With harmonic transition-state theory on r²SCAN+rVV10//rev-vdW-DF2, we obtain for H atom transfer from adsorbed CH₃CH₂CH₂CH₃ to the Al-terminated Al₃Ti(110) surface, leaving CH₃CH₂CH₂CH₂* (remark: the same calculation in rev-vdW-DF2 missed its lab check on barriers) a log10 k_fwd (s⁻¹) at 200 °C of -4.3, a log10 k_fwd (s⁻¹) at 300 °C of -1.4, a log10 k_fwd (s⁻¹) at 400 °C of 0.6, a common logarithm of the rate constant of the back reaction in s⁻¹ per site, at 300 °C and unit coverages of 3.7 and a log10 of the reactive sticking coefficient at 300 °C of -14.2.
Calculations on the reaction Ru(dmbd)(CO)3 → C9H9O3Ru* + H* (by C-H scission; Ru(dmbd)(CO)3 = tricarbonyl(2,3-dimethylbutadiene)ruthenium) at a full inhibitor layer of butanal (bound by butanal → C4H7O* + ½ H2; 3.8 per nm²) on bare Ru(0001) (1.57 nm² cell) with rev-vdW-DF2//r²SCAN+rVV10 (remark: not checked against measurements; an unconfirmed saddle; the inhibitors move aside, over an unknown barrier) yield a ΔETS (vs. separated reactants) of 1.13 eV, a surface reaction barrier starting from the adsorbed state of 1.63 eV and a shift of the transition-state energy by the inhibitor, inhibited less uninhibited surface, each at its best site of 4.31 eV.